The Ge_Hf defect in zircon-type hafnium orthosilicate (charge +1, spin 1/2, about C1 symmetry, nucleus: O with 1 Si at 1.68 Å, 1 Ge at 1.93 Å and 1 Hf at 2.37 Å, 2.62 Å from the atom with the most spin) was studied in r2SCAN on HSE06 geometries, where its net spin on the atom (in its Voronoi cell) equals 0.020 electrons. A C atom (in C9H24N3Zr; bonded to 3 H and N; 3.3 Å above the adsorbate-free surface's top heavy atom) of the adsorbed product of the step O-H* + Zr(NEtMe)4 → O-Zr(NEtMe)3* + HNEtMe on (101)-oriented α-cristobalite SiO2 with a single-silanol surface concentration of 4.9 × 10¹⁴ cm⁻² (adsorbed at a surface density of 0.61 × 10¹⁴ per cm²) was studied in HSE06 ΔSCF on r2SCAN+rVV10 geometries (remark: not checked against measurements; the product may have lower forms), where its core-level C 1s binding-energy shift (relative to C bonded to 3 H and N in gaseous Zr(NEtMe)4, a mean over 4 such atoms) equals 0.28 eV. Within DFT-r2SCAN, nitrogen vacancy near the a-Al2O3/a-Si3N4 interface (0.3 Å into the amorphous Si3N4 from interface 1, total charge +1, reaction: among the atoms of the N vacancy + H2, a step that breaks Si-Si, Al-O, Al-O and H-H and forms Si-H, Si-H, Al-O and Al-H) (remark: one path at one site in one model; a more direct path may be much lower; only H's modes are counted; not checked against measurements) is found to have a zero-point correction to the forward barrier (with hydrogen) of -0.039 eV, a zero-point correction to the forward barrier (with deuterium) of -0.027 eV, a zero-point correction to the reverse barrier (with hydrogen) of -0.077 eV, a zero-point correction to the reverse barrier (with deuterium) of -0.055 eV, a zero-point correction to the reaction energy (with hydrogen) of 0.039 eV and a zero-point correction to the reaction energy (with deuterium) of 0.027 eV. Within DFT-r2SCAN, an Ru atom inserted into amorphous WO3 (total cell charge +2, mean over cells of the lowest-energy site) (remark: a learned potential made the glass) is found to have a Bader charge of Ru of 1.58 e and a net spin moment of 1 μB. A C atom (in C3H5O2; bonded to 2 O and C) of reacted EtCOOH (split into C3H5O2 (on Zr) and H (on O)) on clean m-ZrO2(-111) (adsorbed at a surface density of 0.75 × 10¹⁴ per cm²) was studied in r2SCAN on r2SCAN+rVV10 geometries (remark: other products may be lower; less sure, as electrons probably drifted into a level that the hole pulls down), where its Bader charge of C (with the core hole, counting its charge) equals 0.48 e and its adsorbate's gain of Bader electrons with the core hole (which overstates the charge transfer) equals 0.28. Within rev-vdW-DF2, Al(C2H5)3 adsorbed on Al-terminated RuAl(100) precovered with 1.9 chd per nm² (1.61 nm² cell, chd: 1,3-cyclohexadiene) (remark: this method missed its lab check on clean surfaces; the clean surface's cell may differ in width) is found to have a change in adsorption energy from the clean surface (positive if weaker) of -0.01 eV. An In atom (with a share of the trapped electrons; neighbours O at 2.23, 2.29, 2.30 and 2.39 Å; nearest metal In at 3.07 Å; 1.78 Å from the defect) at an O vacancy with one H 2.2 Å away (charge -1; as H on metal; the missing O was bonded to 4 In; the metals nearest to the vacant site are In at 1.8 Å, In at 2.0 Å, In at 2.4 Å, In at 2.6 Å and In at 3.7 Å) in amorphous multicomponent oxide with In, Ga and Zn cations in a mole ratio of 3:1:1 was studied in HSE06 on r2SCAN geometries (remark: such values missed their lab check, which had only other elements; a learned potential made the glass; it may ionize in a larger cell; metals trap two of the electrons, and in HSE06 such forms are almost never as stable as charge +1), where its quadrupole coupling C_Q of ¹¹⁵In equals 247 MHz and its field-gradient asymmetry η equals 0.21. Within r2SCAN ΔSCF on r2SCAN+rVV10 geometries, a C atom (bonded to 3 H and N; one of 4 alike) of intact adsorbed SiMe2(NMe2)2 on bare Cu(100) (coverage 0.99 per nm²) (remark: not checked against measurements) is found to have an initial-state part of the C 1s shift (relative to C bonded to 3 H and N in gaseous SiMe2(NMe2)2, after adding the adsorbate-free surface's work function) of 1.83 eV. The Rh_i defect in diamond cubic elemental silicon in Fd-3m (charge +1, spin 1, about Td symmetry, nucleus: Si with 4 Si at 2.33 to 2.40 Å and 1 Rh at 2.48 Å, 2.48 Å from the atom with the most spin, mean of 4 alike) was studied in PBEsol on HSE06 geometries (remark: not a gapped ground state in this method; the isotropic part lacks core polarization), where its isotropic ²⁹Si hyperfine coupling a equals -4.58 MHz and its axial ²⁹Si hyperfine coupling b (A∥ = a + 2b) equals 2.43 MHz. Within r2SCAN+rVV10//rev-vdW-DF2, CH3CH(CH3)OH adsorbed on Rh(111) precovered with 3.0 CH2CHCH2 per nm² (1.01 nm² cell) (remark: the same calculation in rev-vdW-DF2 missed its lab check on clean surfaces; the slab's lower magnetic state isn't used) is found to have an adsorption energy (negative if bound) of -0.80 eV. a vacancy on a Si site near the interface of pseudomorphic Si on Si0.75Ge0.25(001) (2.1 Å into the Si0.75Ge0.25 from interface 1, site bonded to 4 Si) was studied in TASK (remark: one site in one model; shallow levels aren't counted; a nearby site is lower; a lower state of another sort isn't counted), where its stable charge with the Fermi level at the VBM of Si0.75Ge0.25 equals 0.00 e and its stable charge with the Fermi level at the CBM of Si0.75Ge0.25 equals -2 e. Within HISS, Vac_Ga–Ca_Ga in β-gallia (at Ga sites with 4 O neighbors (average 1.84 Å) and 6 O neighbors (average 2.00 Å), spin moment 1 μB in the +1 charge state and 2 μB in the 0 charge state) (remark: the same atoms are lower as another defect; the spin is unsure; may be a broken-symmetry spin state; this method missed its lab check) is found to have a transition level above valence band (+1/0) of 1.72 eV and a transition level below conduction band (+1/0) of 3.67 eV. Within transition-state theory on RPBE with PBEsol's prefactor, an isolated Ag adatom at the A-type step (square microfacet) of Zr(0001) (remark: the same calculation in r2SCAN+rVV10 missed its lab check on barriers; the program warned about an electronic state; the slab's magnetism may be an artefact) is found to have a rate per path of hopping along the step's foot (25 °C) of 1.5e+08 s⁻¹, a rate per path of hopping along the step's foot (100 °C) of 1.1e+09 s⁻¹, a rate per path of hopping along the step's foot (250 °C) of 9.3e+09 s⁻¹ and a rate per path of hopping along the step's foot (400 °C) of 3.1e+10 s⁻¹. Ru(cymene)(chd) adsorbed on Ru(0001) precovered with 7.5 O per nm² (1.59 nm² cell, chd: 1,3-cyclohexadiene, cymene: p-cymene) was studied in rev-vdW-DF2 (remark: this method missed its lab check on clean surfaces; includes a transfer of charge that depends on the cell, and is probably overstated; it binds differently on the clean surface), where its change in adsorption energy from the clean surface (positive if weaker) equals 0.59 eV. Within LAK with a full core hole on r2SCAN geometries, an O atom (neighbours In at 2.06 Å (which has 5 O), In at 2.07 Å (6 O), In at 2.15 Å (6 O)) in amorphous indium zinc oxide with an atomic In:Zn ratio of 5:1 (melt-quench model no. 7, without defects, 1 eV smearing, energy calibration from the experimental ZnO peak position) (remark: not checked against measurements; a learned potential made the glass) is found to have a peak cross-section of the O K-edge absorption (1st of 2 peaks) of 1.18 Mb and a peak cross-section of the O K-edge absorption (2nd of 2 peaks) of 0.68 Mb. Within transition-state theory on r2SCAN+rVV10, a single Sn adatom on bare AlN(10-10) (remark: this method missed its lab check on barriers; assumes that the spin changes freely along the path) is found to have a rate per path of hopping in the easiest direction (25 °C) of 8.3e+07 s⁻¹, a rate per path of hopping in the easiest direction (100 °C) of 6.9e+08 s⁻¹, a rate per path of hopping in the easiest direction (250 °C) of 7.8e+09 s⁻¹ and a rate per path of hopping in the easiest direction (400 °C) of 3e+10 s⁻¹. Within ωB97X-D3(BJ), the gas-phase protolysis Co(acac)2 + (CH3)3CNH2 → Co((CH3)3CNH)(acac) + Hacac (Hacac: acetylacetone (enol), acac: acetylacetonate) is found to have a Co-O distance (reacting bond in the first reactant) of 1.95 Å, a Co-O Mayer bond order (reacting bond in the first reactant) of 0.97, a Hirshfeld charge on the Co in the first reactant of 0.43 e, a H-N distance (reacting bond in the second reactant) of 1.02 Å and a H-N Mayer bond order (reacting bond in the second reactant) of 0.99. Within optB88-vdW//rev-vdW-DF2, AlH(CH3)2* → AlH(CH3)* + CH3* over NiAl(110) terminated by Al and Ni, CH3 precoverage 7.5 nm⁻² (slab cell with a surface area of 0.94 nm²) (remark: the same calculation in rev-vdW-DF2 missed its lab check on clean surfaces' barriers; the barrier may be far too high, as the path may not begin at the reactant's lowest pose; counts from the reactant's rearranged layer; the top may be too high, as its layer is in a higher form than the reactant's) is found to have an energy of the transition state relative to the gas-phase reactant of -0.30 eV and an energy of the transition state less that on the clean surface, both relative to the gas of 0.99 eV. The etch step (*N)2(*NH)SiH + HF(g) + H2O(g) → (*N)2(*NH)SiF + H2(g) + H2O(g) (HF replacing H, with H2O as the proton's relay) on β-Si3N4(0001) slab capped with 6.0 NH2/nm² and 6.0 NH/nm² (A_cell = 1.50 nm²) was studied in transition-state theory on HSE06-D3(BJ)//r2SCAN+rVV10 with a CCSD(T) cluster correction (remark: r2SCAN+rVV10 missed its lab check on barriers; a higher saddle may lie on the way), where its log10 of the rate constant of crossing the barrier in s⁻¹ (from the adsorbed state, 25 °C) equals -27.9, its log10 of the rate constant of crossing the barrier in s⁻¹ (from the adsorbed state, 250 °C) equals -10.4 and its log10 of the rate constant of crossing the barrier in s⁻¹ (from the adsorbed state, 600 °C) equals -1.1. Within transition-state theory on rev-vdW-DF2 on r2SCAN+rVV10 geometries, one H2 molecule on free-standing graphene with a 10-atom vacancy cluster (two fused rings) edged by 8 C-H groups (one H per rim carbon) (remark: not checked against measurements; rough, by a factor of ten or more; no tunnelling) is found to have a log10 of the rate of crossing the barrier through the sheet in s⁻¹ (per opening, from the gas at 1 bar, 25 °C) of 6.3 and a log10 of the rate of crossing the barrier through the sheet in s⁻¹ (per opening, from the gas at 1 bar, 400 °C) of 7.2. An O atom (bonded to 3 In and 1 Ga at 2.01 to 2.22 Å) in amorphous In-Ga oxide (In:Ga = 2:1) (defect-free, quenched sample 8) was studied in LAK on r2SCAN geometries (remark: such values missed their lab check; a learned potential made the glass), where its quadrupole coupling C_Q of ¹⁷O equals -1.93 MHz. Within PBEsol with a finer k-mesh on r2SCAN+rVV10 geometries, a shorted capacitor of polar (Pca21) Hf0.5Zr0.5O2 (111) between Rh(111) electrodes (6 cation planes thick, ordered alloy, fcc Rh strained to fit the film, abrupt single-domain model, polarization counted from cubic fluorite, with 1/2 H added for each outermost cation at its top interface, polarized away from the top interface) (remark: not checked against measurements; includes any change in the interface's reconstruction) is found to have an energy change from the stoichiometric interface (relative to H2 at 0 K, uncorrected) of -0.33 eV per H added. Within DFT-r2SCAN, a Zn atom (with a share of the trapped electrons; neighbours O at 1.93, 2.00 and 2.12 Å; nearest metal Ga at 2.58 Å; 1.67 Å from the defect) at an O vacancy with one H 2.4 Å away (charge -1; as H on metal; the missing O was bonded to 2 Ga and 1 Zn; the metals nearest to the vacant site are Ga at 1.5 Å, Zn at 1.7 Å, Ga at 2.1 Å, Ga at 2.6 Å and Ga at 2.9 Å) in amorphous Ga-Zn oxide (Ga:Zn = 5:1) (remark: a learned potential made the glass; metals trap two of the electrons) is found to have a gain of s electrons in the atom's sphere (relative to the same atom without the defect) of 0.06. Within HSE06 ΔSCF, an O atom (bonded to 2 Al at 1.82 to 1.88 Å and 1 Ge at 1.86 Å; 2.0 Å from the defect's centre; 1.7 Å into the amorphous Al2O3 from the interface) at a Ge dangling bond (backed by three Ge) with added F (charge 0; 0.1 Å into the amorphous Al2O3 from the interface) in a stack of Al2O3-covered Ge(001) (remark: atoms' shifts narrowly missed their lab check; one small model of the interface; includes a wider rearrangement of the stack) is found to have a core-level O 1s binding-energy shift (relative to the same atom without the defect) of 1.92 eV.